unsupported (001) nanosheet comprising 6 cationic layers of t-HfO<sub>2</sub> (P42/nmc), clean surfaces, biaxial strain ε = +1.5%, indices of the 3.6 × 3.6 × 5.2 Å bulk cell by r2SCAN+rVV10 (remark: not checked against measurements) => energy of the equally strained parent crystal relative to the unstrained bulk monoclinic (P21/c) phase 156.7 meV per cation